## Na4Ag4SeSTe2 (I4mm, No. 107)
DFT-r2SCAN results
remark: doubtful: it includes the strain energy of another functional's geometry
energy of mixing from Na2Ag2SeTe and Na2Ag2STe in the P4mm structure: 0.589 meV/atom